Calculated properties

HSE06 ΔSCF on r²SCAN geometries gives a vacancy–Br defect pair (Vac_Cd–Br_Te) in zinc blende cadmium(II) telluride in #216 (charge -1, atom: Cd with 3 Te at 2.82 Å and 1 Br at 2.84 Å, 2.8 Å from the defect) (remark: such values missed their lab check, which had only other elements) a Cd 3d binding energy shift with respect to the pristine bulk of 0.06 eV.

PBEsol ΔSCF on r²SCAN geometries gives Al on Ga's site next to Cd on Ga's site in wurtzite GaN in P63mc (charge -1, atom: Cd with 4 N at 2.18 to 2.19 Å, part of the defect) (remark: such values missed their lab check, which had only other elements) a Cd 3d core-level shift with respect to Cd_Ga in the -1 charge state of 0.03 eV.